Computed values

[r2SCAN+D3(BJ)] 2H-lanthanum dibromide: density of states within about 0.2 eV of the Fermi level = 1.443 states/eV per atom